{"formula": "(100)-oriented tetragonal AuAg2In surface", "sg": "I4/mmm, No. 139", "case": "6.1 Å thin film", "xc": "HSE06", "remark": "doubtful: it includes the strain energy of another functional's geometry", "surface energy σ [J m-2]": 0.86}